Calculated properties

- gas-phase reaction [ZnBr2]2 → 2 ZnBr2: a collision-limit estimate on ωB97M(2)//PBE0-D3(BJ) (remark: not checked against measurements) log10 of an upper bound on the high-pressure rate constant in s⁻¹ at 200 °C 7.5, log10 of an upper bound on the high-pressure rate constant in s⁻¹ at 300 °C 9.1, log10 of an upper bound on the high-pressure rate constant in s⁻¹ at 400 °C 10.2
- a regular In-O bond near the interface of amorphous HfO2 on amorphous In2O3, 0.5 Å into the amorphous In2O3 from interface 1, total charge 0, reaction: among the atoms of In-O + H2, a step that breaks In-O, In-O, In-O, In-O, In-O, In-O and H-H and forms In-O, In-O, In-O, In-H, In-H, In-O, In-O, In-O and O-H: HSE06 (remark: one path at one site in one model; may include a change elsewhere in the stack; not checked against measurements) EIS relative to neutral site + H₂(g) 1.14 eV, EFS − E(site⁰) − E(H₂, gas) 0.29 eV
- α-cristobalite SiO₂(101) at a single-silanol coverage of 4.9 groups/nm², etch step (*O)3Si(CH3) + H2O(g) → (*O)3Si(OH) + CH4(g) (H2O replacing CH3), 1.63 nm² supercell: rev-vdW-DF2//r2SCAN+rVV10 (remark: r2SCAN+rVV10 missed its lab check on barriers) activation barrier relative to the adsorbed reactants 2.23 eV, ΔE‡ measured from the separated reactants 1.57 eV, Ea,rev (from adsorbed products) 2.80 eV
- SiO2 on Si0.75Ge0.25(110) strained to Si, Si atom (bonded to 2 Si at 2.34 to 2.35 Å and 2 Ge at 2.38 to 2.39 Å; 6.7 Å into the Si0.75Ge0.25 from the interface) in a stack: HSE06 ΔSCF (remark: atoms' shifts narrowly missed their lab check; one small model of the interface; the frozen core made Si's shifts 12% too large in test molecules) ΔBE(Si 2p) vs. the Si₀.₇₅Ge₀.₂₅ interior mean 0.03 eV
- glassy InGaZnO₄, Ga atom (bonded to 4 O; to 5 O without the defect; 3.78 Å from the defect) at an O vacancy holding one H (charge -1; as H on metal; the missing O was bonded to 1 Ga and 2 Zn; nearest metals Ga at 1.8 Å, Zn at 2.1 Å, In at 2.5 Å, Zn at 3.0 Å and Zn at 3.4 Å): r²SCAN (remark: such values missed their lab check; a learned potential made the glass; metals trap two of the electrons, and in HSE06 such forms are almost never as stable as charge +1; includes a lasting rearrangement of the glass) ⁷¹Ga quadrupole coupling C_Q (eQV_zz/h) 16.8 MHz, electric field gradient asymmetry parameter 0.71
- cubic SiC (3C, F-43m) with 3.12% of the carbon atoms replaced by aluminum (1.5×10²¹ cm⁻³), periodically doped with neutral impurities, r2SCAN cell parameters from before doping, excluding SOC: TASK on r2SCAN geometries (remark: not checked against measurements; one dopant per cell can't show mixed charge states) number of delocalized host-band carriers per dopant atom 0.00
- freestanding Hf₀.₅Zr₀.₅O₂ membrane with (101) faces and 8 cation layers, derived from the polar oIII polymorph (Pca2_1), polar direction c, Hf/Zr/Hf/Zr plane sequence, each surface loses 3 O per 37 Å² cell and gains 2 F per O lost: r2SCAN+rVV10 (remark: not checked against measurements) mean bond length of F bound to 1 cation (at the polarization's positive face) 1.88 Å, mean Bader charge of F bound to 1 cation (at the polarization's positive face) -0.66 e, mean M–(μ_2-F) bond distance on the face with positive bound charge 2.16 angstrom, average Bader charge of 2-fold coordinated F on the positive polar surface -0.76 e, mean M–(μ_3-F) bond distance on the face with positive bound charge 2.26 angstrom, average Bader charge of 3-fold coordinated F on the positive polar surface -0.78 e
- Ru(10-11) with adsorbed CH₂CCH: r2SCAN+rVV10//rev-vdW-DF2 (remark: the same calculation in rev-vdW-DF2 missed its lab check) formation energy (reference species: CH₄(g), H₂(g)) 2.16 eV
- the reaction CH2CC* + O* → CHCC* + OH* on Ni(111): RPBE//rev-vdW-DF2 activation energy relative to the separately adsorbed reactants 1.40 eV
- cubic Rh in Fm-3m, substitutional argon impurity: PBEsol + defect scattering theory Δρ0/c in the dilute limit 4.11 μΩ cm per at.%
- OSG (SiCOH) with one methyl group per Si atom (modeled as Si₂₂C₂₂O₃₃H₆₆), one Ar atom: r2SCAN+rVV10 (remark: not checked against measurements; the glass is a bond-switching model) dissolution energy at the most favourable site (referenced to the free gas, negative for binding, 5-cell median) -0.18 eV, solution energy E_sol including ZPE at the lowest-energy site (vs. the free gas, negative = bound, median of 5 cells) -0.17 eV
- gaseous Ni(EtCp), name: (ethylcyclopentadienyl)nickel: ωB97M-V//ωB97X-D3(BJ) Ni 3d character of the orbital vacated on vertical ionization 67 %, C 2p character of the orbital vacated on vertical ionization 29 %, fraction of the vertically ionized orbital outside the occupied free-atom shells 4 %, RMS radius of the vertically ionized orbital 1.4 angstrom
- Gd-substituted wurtzite Al₀.₈₃Sc₀.₁₇N (12.5% cation-site substitution), stress-free, one Al₃₄Sc₈Gd₆N₄₈ SQS, homogeneous ferroelectric reversal along the path through the layered-hexagonal nonpolar reference: r²SCAN Ps along c (ΔP/2) 111.8 μC cm⁻²
- amorphous indium-zinc oxide (1:5 In:Zn), O atom (bonded to 4 Zn; 3.68 Å from the defect) at an O vacancy (charge 0; the missing O was bonded to 1 In and 4 Zn; nearest metals Zn at 1.7 Å, Zn at 1.7 Å, In at 2.3 Å, Zn at 2.3 Å and Zn at 2.4 Å): LAK on r2SCAN geometries (remark: such values missed their lab check; a learned potential made the glass; it may ionize in a larger cell) oxygen-17 quadrupolar coupling C_Q 3.26 MHz
- Cl at the Σ17 (530)[001] symmetric tilt grain boundary in bcc Mo, substituting for Mo 0.6 Å from the boundary plane, one solute atom per 0.87 nm²: r²SCAN (remark: this method missed its lab check) ΔE_seg (bulk Mo substitutional reference, negative = exothermic segregation) -2.05 eV
- elementary step Ta(CO)₄* + * → Ta(CO)₃* + CO* on Si-terminated TaSi₂(10-12): harmonic transition-state theory on optB88-vdW//rev-vdW-DF2 (remark: the same calculation in rev-vdW-DF2 missed its lab check on barriers; the barrier may be too low, as DFT didn't follow the whole path) log10 of the site-normalized backward rate constant in s⁻¹ at unit coverages, 300 °C 4.9
- cubic GaN in F-43m, substitutional O on the N site at the (111) intrinsic stacking fault, charge state +1: r²SCAN (remark: not checked against measurements) dopant segregation energy at the site closest to the fault plane, taken from the side of the polar fault with the lower dopant energy, negative values meaning segregation is favored 0.100 eV, minimum segregation energy over sites near the planar fault, for the side of the polar fault on which the defect has the lower energy, negative if bound to the fault -0.003 eV
- clean monoclinic HfO₂(-111) surface, reaction Hf* + WF6(g) → [1 W in Hf's place, with 2 F adsorbed]* + HfF4(g) at a top Hf atom (originally bonded to 6 O), surface unit cell of 1.31 nm²: HSE06-D3(BJ)//r2SCAN+rVV10 (remark: not checked against measurements) calculated reaction energy of the conversion reaction -1.64 eV
- the gas-phase dissociation GaOF → GaF + O: r2SCAN-D4//ωB97X-D3(BJ) (remark: not checked against measurements) BDE(0 K) 3.00 eV
- monoclinic β-Ga₂O₃ (C2/m) with 1.11% of the O atoms replaced by F (6.3×10²⁰ cm⁻³), r2SCAN cell dimensions of the dopant-free crystal, periodic neutral dopants, site 3-fold coordinated by Ga (1 of these tetrahedral), local point group m, spin-orbit effects excluded: r²SCAN (remark: not checked against measurements; another form is close in energy, and other methods may prefer it) relative band velocity at EF (doped/undoped, with the dopant-array band-folding correction) 1, spectral weight of the unfolded band at the Fermi surface 99 %, F contribution to the band at the Fermi level 0.4 %, host band weight on the substitution site before doping (at the Fermi surface) 0.6 %
- a single Ti adatom on Ti(0001) under 1.5% of biaxial compression: PBEsol adatom–Ti bond length (shortest) at the lowest-barrier diffusion transition state 2.53 angstrom, adatom z coordinate at the saddle point of the easiest hop, with the clean surface's topmost atom at z = 0 1.85 angstrom, size of the adatom's Hirshfeld spin moment at the activated state of the easiest hop 1.04 μ_B
- Ru adatom on free-standing single-layer hexagonal BN with an SW defect, adatom arriving from the upper side, at its relaxed position, 72-atom periodic layer: r2SCAN+rVV10 (remark: the atom heals the defect) highest occupied molecular orbital (HOMO) energy with respect to the vacuum on the atom's side of the sheet -4.10 eV, bottom empty electronic level, measured from the vacuum level on the side where the atom sits -2.73 eV
- gas-phase ion-pair formation e⁻ + VO(OiPr)2 → V(OiPr)2⁺ + O⁻ + e⁻: r2SCAN-D4//ωB97X-D3(BJ) (remark: not checked against measurements) thermodynamic threshold energy at 0 K 11.91 eV
- near-interfacial V_In defect with one H atom added, a-HfO₂ on a-In₃GaZn₂O₈, 3.2 angstroms inside the In₃GaZn₂O₈ (amorphous) from interface 1: TASK (remark: one site in one model; one charge is only metastable; the glass itself may hold the carrier; includes a wider rearrangement of the stack; the same calculation in HSE06 missed its lab check) Et − Ev (+1/0), a-In₃GaZn₂O₈ -0.26 eV